Calculated properties

[r2SCAN] Ba4RhPd (P21/c): average Bader volume of Ba = 40.7 Å3, average Bader volume of Rh = 47.2 Å3, average Bader volume of Pd = 47.4 Å3
[r2SCAN] CsCe2(PO4)3 (R-3c, no. 167): average Bader volume of Cs = 37.0 Å3, average Bader volume of Ce = 16.2 Å3, average Bader volume of P = 2.9 Å3, average Bader volume of O = 18.0 Å3